Calculated properties

Sc₃Hf₂Co₂ (#12)
functional: r²SCAN
minimum hafnium–cobalt bond distance d_min: 2.51 Å
minimum scandium–cobalt bond distance d_min: 2.64 Å

RaCm2F8 (C2/m)
functional: r²SCAN
Cm–F nearest-neighbor distance: 2.33 Å
minimum radium–fluorine bond distance d_min: 2.79 Å

LaNiRhSbAs (#129)
functional: r²SCAN
minimum nickel–arsenic bond distance d_min: 2.41 Å
minimum nickel–antimony bond distance d_min: 2.55 Å
minimum rhodium–antimony bond distance d_min: 2.64 Å
minimum lanthanum–arsenic bond distance d_min: 3.19 Å

Tl₂NpS₂Cl₂ (#12)
functional: r2SCAN+rVV10
minimum neptunium–sulfur bond distance d_min: 2.62 Å
minimum neptunium–chlorine bond distance d_min: 2.63 Å
minimum thallium–sulfur bond distance d_min: 3.26 Å

Li3NiFe3O8 (R-3m)
functional: r2SCAN+U
minimum nickel–oxygen bond distance d_min: 1.88 Å
minimum iron–oxygen bond distance d_min: 2.02 Å
minimum lithium–oxygen bond distance d_min: 2.12 Å

Fe₃Pd₄Pt (#51)
functional: r²SCAN
minimum iron–palladium bond distance d_min: 2.67 Å
minimum iron–platinum bond distance d_min: 2.67 Å
dNN(Pd–Pd): 2.67 Å
dNN(Fe–Fe): 2.69 Å

RbKZn₂Cl₆ (#15)
functional: r2SCAN+rVV10
minimum zinc–chlorine bond distance d_min: 2.24 Å
minimum rubidium–chlorine bond distance d_min: 3.19 Å
minimum potassium–chlorine bond distance d_min: 3.22 Å

V3WRh6 (P21/m)
functional: r²SCAN
minimum vanadium–rhodium bond distance d_min: 2.61 Å
dNN(Rh–Rh): 2.65 Å
minimum tungsten–rhodium bond distance d_min: 2.67 Å

Y₈Bi₃Te₄Se (#166)
functional: r2SCAN+rVV10
minimum yttrium–selenium bond distance d_min: 2.93 Å
minimum yttrium–bismuth bond distance d_min: 3.07 Å
minimum yttrium–tellurium bond distance d_min: 3.08 Å

Ba₈AuAs₅ (#82)
functional: r2SCAN+rVV10
minimum barium–arsenic bond distance d_min: 3.23 Å
minimum barium–gold bond distance d_min: 3.43 Å

Y₂Co₂GeSiC (#8)
functional: r²SCAN
minimum cobalt–carbon bond distance d_min: 1.76 Å
minimum cobalt–silicon bond distance d_min: 2.29 Å
minimum cobalt–germanium bond distance d_min: 2.36 Å
minimum yttrium–carbon bond distance d_min: 2.57 Å

Pd₁₃Pt₂ (#2)
functional: r²SCAN
dNN(Pd–Pd): 2.75 Å
minimum palladium–platinum bond distance d_min: 2.76 Å

CoNi₅Ga₂ (#55)
functional: r²SCAN
minimum cobalt–nickel bond distance d_min: 2.47 Å
minimum nickel–gallium bond distance d_min: 2.48 Å

Ir₇Sn₄B₃ (#176)
functional: r²SCAN
minimum iridium–boron bond distance d_min: 2.14 Å
minimum iridium–tin bond distance d_min: 2.70 Å

Zr₆Bi₂As (#189)
functional: r²SCAN
minimum zirconium–arsenic bond distance d_min: 2.71 Å
minimum zirconium–bismuth bond distance d_min: 2.99 Å

Sr₅MgZn₄ (#123)
functional: r²SCAN
minimum strontium–zinc bond distance d_min: 3.33 Å
minimum strontium–magnesium bond distance d_min: 3.63 Å